When an O atom (bonded to 1 In and 2 Zn at 1.87 to 2.04 Å) in InGaZnO4 (amorphous, low density, 4.75 g/cm³) (quenched sample no. 5, free of defects) is calculated with LAK on r2SCAN geometries (remark: such values missed their lab check; a learned potential made the glass), the ¹⁷O QCC (C_Q) is 4.87 MHz.